First-principles data

Formula, Space group, Case, Theory, Remark, Result, experiment
BeSiO3, Cc, -, DD-RSH-CAM, -, offset of the lowest direct gap above the band gap calculated with DD-RSH-CAM 0.04 eV, -
CdZnIn4Sn2As8, P-42m, -, rev-vdW-DF2, -, ΔHf -0.17 eV per atom, -
SrGa2Si4, Cmc21, no spin, r2SCAN meta-GGA, -, theoretical energy gap 0.00 eV, -
Sc3ZrAu4, Im-3m, -, revTPSS, -, volume per atom 19.3 Å³/atom, -
Al9Sb7Te3, Imm2, -, r²SCAN+rVV10, -, ΔHf -0.29 eV per atom, -
Ba5AgV3O12, P63/m, -, r²SCAN+U, -, shear modulus μ 27 GPa; Young's modulus of elasticity 69 GPa, -
YCu2Si2, I4/mmm, -, DFT (PBEsol), -, ΔHf -0.67 eV per atom, -
W3Re4Ir, P-6m2, -, r2SCAN meta-GGA, -, volume per atom 15.1 Å³/atom, -
wurtzite beryllium telluride, -, "temperature: 300, bands: hse06, carriers: holes, doping: 19", "AMSET (r²SCAN's bands fitted to HSE06's, with spin-orbit coupling)", -, "μh (AMSET, 300 K) 596 cm²/Vs; AMSET-calculated p-type mobility at 300 K along the axis with the second-highest mobility 758 cm²/Vs; fraction of hole scattering due to polar phonons in the pure crystal at 300 K 76 %; polar optical phonon scattering rate of holes in the pure crystal at 300 K 5.9 per ps; hole drift mobility μ computed using AMSET at a carrier density of 10¹⁹ cm⁻³ and 300 K 128 cm²/Vs; hole conductivity σp from AMSET (10¹⁹ holes/cm³, 300 K) 206 S/cm", "BeTe (zincblende, F-43m): hole mobility 20 cm²/(V s) (298 K)"
LiCuSe, F-43m, temperature: 300, "Boltzmann equation in PET-MAD, on a structure that the potential relaxed and DFT didn't", -, average phonon linewidth as a percentage of frequency at 300 K from a BTE calculation with a machine learning potential (MLP) 4.10 %, -
Ca3Tm12H4O12F14, P-3m1, -, HSE06 hybrid DFT, 4f levels left out, theoretical direct band gap 4.56 eV; bandgap calculated with spin–orbit coupling (SOC) 2.43 eV, -
BaAl4Se7, Pc, (10-1) surface, r2SCAN meta-GGA, -, surface formation energy 0.39 J/m², -